tetragonal intermetallic Ir$_8$Cu (I4/mmm)
functional: PBEsol
bulk elastic modulus: 351 GPa